| Compound | Space group | System | Theory | E_vac − EF [eV] |
|---|---|---|---|---|
| ZnAuLaCa | F4̄3m | (110) surface, film 7.7 angstroms in thickness | r2SCAN | 2.93 |
| AgCo₃Nb₂ | Ama2 | (010) surface, film 8.3 angstroms in thickness | HSE06 | 3.79 |
| Ti2TaZn6 | P6/mmm | (10-10) surface, 12.6 Å film | optPBE-vdW | 4.80 |
| PdCo₄ | R3̄m | (112̄0) surface, film 8.9 angstroms in thickness | PBEsol | 4.57 |